1. FeN₄ (iron tetranitride) [#2], (001) plane strained biaxially by -1%: DFT-LDA calculated band-gap energy 0.00 eV
2. SrMgCu2Zn2 [P-3m1]: HSE06 hybrid DFT volume per atom 20.2 Å3/atom